DFT results

With r2SCAN+U, we obtain for columbite cobalt(II) niobate an rms atomic displacement of cobalt per Cartesian direction at 298 K of 0.073 Å, an rms atomic displacement of niobium per Cartesian direction at 298 K of 0.062 Å and an rms atomic displacement of oxygen per Cartesian direction at 298 K of 0.078 Å.

With DFT-r2SCAN, we obtain for YCu2Ge2 [I4/mmm] an rms atomic displacement of yttrium per Cartesian direction at 298 K of 0.080 Å, an rms atomic displacement of copper per Cartesian direction at 298 K of 0.097 Å and an rms atomic displacement of germanium per Cartesian direction at 298 K of 0.082 Å.

Calculations on NiCoFeO4 [Imma] with r2SCAN+U yield an rms atomic displacement of nickel per Cartesian direction at 298 K of 0.061 Å, an rms atomic displacement of cobalt per Cartesian direction at 298 K of 0.053 Å, an rms atomic displacement of iron per Cartesian direction at 298 K of 0.061 Å and an rms atomic displacement of oxygen per Cartesian direction at 298 K of 0.068 Å.

Calculations on Li4TaNb3O12 [R3] with DFT-r2SCAN yield an rms atomic displacement of lithium per Cartesian direction at 298 K of 0.120 Å, an rms atomic displacement of tantalum per Cartesian direction at 298 K of 0.058 Å, an rms atomic displacement of niobium per Cartesian direction at 298 K of 0.060 Å and an rms atomic displacement of oxygen per Cartesian direction at 298 K of 0.079 Å.

With DFT-r2SCAN, we obtain for γ-lithium metaborate an rms atomic displacement of lithium per Cartesian direction at 298 K of 0.099 Å, an rms atomic displacement of boron per Cartesian direction at 298 K of 0.059 Å and an rms atomic displacement of oxygen per Cartesian direction at 298 K of 0.063 Å.

Calculations on Ba2PtTiO6 [Fm-3m] with DFT-r2SCAN yield an rms atomic displacement of barium per Cartesian direction at 298 K of 0.069 Å, an rms atomic displacement of platinum per Cartesian direction at 298 K of 0.046 Å, an rms atomic displacement of titanium per Cartesian direction at 298 K of 0.063 Å and an rms atomic displacement of oxygen per Cartesian direction at 298 K of 0.077 Å.

With r2SCAN+rVV10, we obtain for YAgTeSe [Cmm2] an rms atomic displacement of silver per Cartesian direction at 298 K of 0.169 Å, an rms atomic displacement of yttrium per Cartesian direction at 298 K of 0.103 Å, an rms atomic displacement of tellurium per Cartesian direction at 298 K of 0.109 Å and an rms atomic displacement of selenium per Cartesian direction at 298 K of 0.110 Å.

With DFT-r2SCAN, we obtain for Sr3Au2 [R-3] an rms atomic displacement of strontium per Cartesian direction at 298 K of 0.134 Å and an rms atomic displacement of gold per Cartesian direction at 298 K of 0.148 Å.

With DFT-r2SCAN, we obtain for Gd2Si2O7 [P41212] an rms atomic displacement of gadolinium per Cartesian direction at 298 K of 0.066 Å, an rms atomic displacement of silicon per Cartesian direction at 298 K of 0.063 Å and an rms atomic displacement of oxygen per Cartesian direction at 298 K of 0.084 Å.

Calculations on cubic strontium manganese trioxide with r2SCAN+U yield an rms atomic displacement of strontium per Cartesian direction at 298 K of 0.068 Å, an rms atomic displacement of manganese per Cartesian direction at 298 K of 0.050 Å and an rms atomic displacement of oxygen per Cartesian direction at 298 K of 0.086 Å.

Calculations on Mg2Co3O8 [P-1] with r2SCAN+U yield an rms atomic displacement of magnesium per Cartesian direction at 298 K of 0.076 Å, an rms atomic displacement of cobalt per Cartesian direction at 298 K of 0.056 Å and an rms atomic displacement of oxygen per Cartesian direction at 298 K of 0.071 Å.

With DFT-r2SCAN, we obtain for Ca3HfZr2N6 [C2/m] an rms atomic displacement of calcium per Cartesian direction at 298 K of 0.065 Å, an rms atomic displacement of hafnium per Cartesian direction at 298 K of 0.058 Å, an rms atomic displacement of zirconium per Cartesian direction at 298 K of 0.059 Å and an rms atomic displacement of nitrogen per Cartesian direction at 298 K of 0.065 Å.

With r2SCAN+U, we obtain for SrMn(PO4)2 [P-3] an rms atomic displacement of strontium per Cartesian direction at 298 K of 0.105 Å, an rms atomic displacement of manganese per Cartesian direction at 298 K of 0.063 Å, an rms atomic displacement of phosphorus per Cartesian direction at 298 K of 0.067 Å and an rms atomic displacement of oxygen per Cartesian direction at 298 K of 0.094 Å.

Calculations on Ba(SCN)Cl·H2O [Pnma] with r2SCAN+rVV10 yield an rms atomic displacement of barium per Cartesian direction at 298 K of 0.118 Å, an rms atomic displacement of carbon per Cartesian direction at 298 K of 0.129 Å, an rms atomic displacement of oxygen per Cartesian direction at 298 K of 0.186 Å, an rms atomic displacement of nitrogen per Cartesian direction at 298 K of 0.152 Å, an rms atomic displacement of hydrogen per Cartesian direction at 298 K of 0.231 Å and an rms atomic displacement of sulfur per Cartesian direction at 298 K of 0.146 Å.

Calculations on MnCrGeO6 [P4_2nm] with r2SCAN+U yield an rms atomic displacement of manganese per Cartesian direction at 298 K of 0.049 Å, an rms atomic displacement of chromium per Cartesian direction at 298 K of 0.051 Å, an rms atomic displacement of germanium per Cartesian direction at 298 K of 0.052 Å and an rms atomic displacement of oxygen per Cartesian direction at 298 K of 0.064 Å.

With r2SCAN+U, we obtain for HoCrTeO6 [P-31c] an rms atomic displacement of holmium per Cartesian direction at 298 K of 0.065 Å, an rms atomic displacement of chromium per Cartesian direction at 298 K of 0.058 Å, an rms atomic displacement of tellurium per Cartesian direction at 298 K of 0.053 Å and an rms atomic displacement of oxygen per Cartesian direction at 298 K of 0.074 Å.

Calculations on WOI3 [P4_2/mnm] with r2SCAN+U+rVV10 yield an rms atomic displacement of tungsten per Cartesian direction at 298 K of 0.099 Å, an rms atomic displacement of oxygen per Cartesian direction at 298 K of 0.107 Å and an rms atomic displacement of iodine per Cartesian direction at 298 K of 0.124 Å.

Calculations on CaI2·2H2O [C2/m] with r2SCAN+rVV10 yield an rms atomic displacement of calcium per Cartesian direction at 298 K of 0.171 Å, an rms atomic displacement of oxygen per Cartesian direction at 298 K of 0.236 Å, an rms atomic displacement of hydrogen per Cartesian direction at 298 K of 0.291 Å and an rms atomic displacement of iodine per Cartesian direction at 298 K of 0.188 Å.

Calculations on WTe2 [R3m] with r2SCAN+rVV10 yield an rms atomic displacement of tungsten per Cartesian direction at 298 K of 0.079 Å and an rms atomic displacement of tellurium per Cartesian direction at 298 K of 0.083 Å.

Calculations on Zn2SnS4 [I-42m] with DFT-r2SCAN yield an rms atomic displacement of zinc per Cartesian direction at 298 K of 0.110 Å, an rms atomic displacement of tin per Cartesian direction at 298 K of 0.097 Å and an rms atomic displacement of sulfur per Cartesian direction at 298 K of 0.102 Å.

With r2SCAN+rVV10, we obtain for BaIn2As2 [P2/m] an rms atomic displacement of barium per Cartesian direction at 298 K of 0.111 Å, an rms atomic displacement of indium per Cartesian direction at 298 K of 0.104 Å and an rms atomic displacement of arsenic per Cartesian direction at 298 K of 0.097 Å.

With DFT-r2SCAN, we obtain for SrAgTeF [P4/nmm] an rms atomic displacement of silver per Cartesian direction at 298 K of 0.151 Å, an rms atomic displacement of strontium per Cartesian direction at 298 K of 0.106 Å, an rms atomic displacement of tellurium per Cartesian direction at 298 K of 0.107 Å and an rms atomic displacement of fluorine per Cartesian direction at 298 K of 0.112 Å.

Calculations on scheelite-type hafnium germanate with DFT-r2SCAN yield an rms atomic displacement of hafnium per Cartesian direction at 298 K of 0.052 Å, an rms atomic displacement of germanium per Cartesian direction at 298 K of 0.055 Å and an rms atomic displacement of oxygen per Cartesian direction at 298 K of 0.069 Å.

Calculations on Rb3Li2GaMo4O16 [I-42d] with DFT-r2SCAN yield an rms atomic displacement of rubidium per Cartesian direction at 298 K of 0.175 Å, an rms atomic displacement of lithium per Cartesian direction at 298 K of 0.149 Å, an rms atomic displacement of gallium per Cartesian direction at 298 K of 0.133 Å, an rms atomic displacement of molybdenum per Cartesian direction at 298 K of 0.137 Å and an rms atomic displacement of oxygen per Cartesian direction at 298 K of 0.168 Å.